Calculated properties

- Re1 Te4 W1, 2D form: LDA mean density of states in a window of roughly ±0.2 eV centred on E_F 0.342 states/eV per atom
- Pt1 Se4 Ti1, 2D form: PBE (remark: doubtful) mean density of states in a window of roughly ±0.2 eV centred on E_F 0.207 states/eV per atom